Simulation summary

formula & space group & functional & calculated E$_{g}$^dir [eV] \\
\hline
CaZrNi$_{2}$Sb$_{2}$ & R3m, No. 160 & r2SCAN+rVV10 & 0.866 \\